We ran r2SCAN, with independent particles on antiperovskite Ni3InN and found that its imaginary part of the film's refractive index at 365 nm is 1.62 and its n (film, λ = 365 nm) is 2.96.
When the lithium praseodymium arsenide LiPrAs [#129] is calculated with r2SCAN, with independent particles, the imaginary part of the film's refractive index at 365 nm is 2.01 and the n (film, λ = 365 nm) is 3.29.
When Bi5Ti2O12 [C2/m] is calculated with r2SCAN, with independent particles, the imaginary part of the film's refractive index at 365 nm is 0.98 and the n (film, λ = 365 nm) is 2.92.
When Fe3Ag [Pm-3m] is calculated with r2SCAN, with independent particles, the imaginary part of the film's refractive index at 365 nm is 2.82 and the n (film, λ = 365 nm) is 1.88.